DFT results

With r2SCAN+rVV10, we obtain for BiSc2O (P4/nmm) a magnetic moment per atom of 0.00 Bohr magnetons per atom.
With r²SCAN, we obtain for ZrMoN (P4/nmm) an orientationally averaged coefficient of linear thermal expansion αL at 300 K from fully quasiharmonic r²SCAN calculations of 6.0 ppm/K, an absolute ratio of negative- to positive-Grüneisen mode contributions to thermal expansion at 300 K, calculated with r²SCAN of 0.00 %, a min. directional CLTE (r2SCAN, 300 K) of 4.1 ppm/K and a highest linear thermal expansivity over all directions at 300 K from r2SCAN of 6.7 ppm/K.